According to BEEF-vdW, a (010) slab of AuCu4 intermetallic (Immm, no. 71) (d_slab = 7.1 Å) has a workfunction of 4.66 eV. At the N12 level, a (110) slab of Ir5Pt intermetallic (P4/mmm, no. 123) (d_slab = 3.8 Å) shows a workfunction of 5.45 eV.